Calculated properties

r²SCAN predicts that Ta2NbRu in Fm-3m has an electronic density of states at the Fermi level N(EF) of 0.59 per eV per atom.
r²SCAN predicts that Mg3Ir5Si2 in P4/mbm has an electronic density of states at the Fermi level N(EF) of 0.29 per eV per atom.
r²SCAN predicts that Ca5Mg19Si12 in P-62m has an electronic density of states at the Fermi level N(EF) of 0.092 per eV per atom.
r²SCAN predicts that Al2C in P-3m1 has an electronic density of states at the Fermi level N(EF) of 0.14 per eV per atom.